- Sb2Ti4O11 (#12): DFT-HSE06 formation energy from the elements -2.58 eV atom⁻¹
- thallium lithium iridium chloride Tl2LiIrCl6 (#87): HSE12s softest optical mode frequency at q = 0 (negative if unstable) -95.96 1/cm